Calculations on Mg4SiGeO8 (space group P3m1) with GGA-PBEsol yield a bulk modulus of 118 GPa.
With GGA-PBEsol, we obtain for Ti2PdNi3Al2 (space group #115) a bulk modulus of 179 GPa.
Calculations on Al3BN2P2 (space group #115) with HISS yield a bulk modulus of 167 GPa.
Calculations on CsRbCdZnF6 (space group #216) with GGA-PBEsol yield a bulk modulus of 70 GPa.
Calculations on W2Rh2CuAl3 (space group #99) with GGA-PBEsol yield a bulk modulus of 196 GPa.
Calculations on Hf2TaInC (space group #123) with GGA-PBEsol yield a bulk modulus of 169 GPa.
Calculations on MgHg3Ir2Cu6 (space group #160) with GGA-PBEsol yield a bulk modulus of 149 GPa.
Calculations on CuGa2AsS2 (space group #119) with PET-MAD-S 1.6 (machine-learned potential) yield a bulk modulus of 71 GPa.
With PET-OMAD-S (machine-learned potential), we obtain for Zn3STe2 (space group #164) a bulk modulus of 71 GPa.
Calculations on V2Cu2C (space group #166) with PET-OMat-S (machine-learned potential) yield a bulk modulus of 154 GPa.
Calculations on LiZnSBr (space group P3m1) with LDA yield a bulk modulus of 49 GPa.
Calculations on Zr3HfCN3 (space group Amm2) with GGA-PBEsol yield a bulk modulus of 264 GPa.
Calculations on Cr7Ge (space group #200) with r²SCAN yield a bulk modulus of 258 GPa.
With MACE-MPA-0 (machine-learned potential), we obtain for RhCdIn (space group Imma) a bulk modulus of 78 GPa.
With GGA-PBEsol, we obtain for TiTa3Zr2N6 (space group #155) a bulk modulus of 313 GPa.
With GGA-PBEsol, we obtain for Ca3AlGa2Si2NbO14 (space group #5) a bulk modulus of 107 GPa.
Calculations on LiAgAl2Te3Se (space group #8) with GGA-PBEsol yield a bulk modulus of 42 GPa.
With GGA-PBEsol, we obtain for BaLaCu2Sn2 (space group #164) a bulk modulus of 53 GPa.
Calculations on Ti3Ge (space group #223) with PET-OMAD-S (machine-learned potential) yield a bulk modulus of 117 GPa.
With GGA-PBEsol, we obtain for RuNiCuGa (space group #216) a bulk modulus of 211 GPa.
With LDA, we obtain for AuPS2 (space group Cm) a bulk modulus of 52 GPa.
Calculations on H2InBr5 (space group P1) with PET-OMat-S+D3(BJ) (machine-learned potential) yield a bulk modulus of 7 GPa.
Calculations on PtInSn (space group #216) with PET-OMAD-S (machine-learned potential) yield a bulk modulus of 97 GPa.
With GGA-PBEsol, we obtain for AgZnAlSe3 (space group #8) a bulk modulus of 62 GPa.
Calculations on ZnYGaSn (space group Pmmm) with MACE-MPA-0 (machine-learned potential) yield a bulk modulus of 62 GPa.
Calculations on LaTi2Ir3 (space group #123) with HSE06 yield a bulk modulus of 185 GPa.
Calculations on BiGaSO6 (space group #149) with PET-OMat-S (machine-learned potential) yield a bulk modulus of 154 GPa.
Calculations on MgGeN2 (space group #122) with GGA-PBEsol yield a bulk modulus of 155 GPa.
With GGA-PBEsol, we obtain for Y3PtZn3Si2 (space group #189) a bulk modulus of 99 GPa.
Calculations on Nb2WMo (space group #99) with PET-MAD-S 1.6 (machine-learned potential) yield a bulk modulus of 154 GPa.
With MACE-MPA-0 (machine-learned potential), we obtain for SrSnHgO2I2 (space group #8) a bulk modulus of 28 GPa.
Calculations on In3YSb2Se6 (space group #8) with MACE-MPA-0 (machine-learned potential) yield a bulk modulus of 27 GPa.